Calculated properties

formula; space group; method; remark; result
Pb5CdSe6; C2/m; hybrid DFT (HSE06); -; calculated E_gap 1.11 eV
BiSc4Sb3S4; I4mm; DFT (PBEsol); without LO-TO splitting; ω_max(Γ) 312 1/cm